Calculated properties

[harmonic transition-state theory on rev-vdW-DF2] CH2OH_ad → HCHO_ad + H_ad on δ-Ni2Si (100) (Ni-terminated, axes b < a < c) (remark: this method missed its lab check on barriers): log₁₀ of the forward rate constant kf (s⁻¹) at 200 °C = 7.3, log₁₀ of the forward rate constant kf (s⁻¹) at 300 °C = 8.3, log₁₀ of the forward rate constant kf (s⁻¹) at 400 °C = 9.0, log10 of the site-normalized backward rate constant in s⁻¹ at unit coverages, 300 °C = 6.1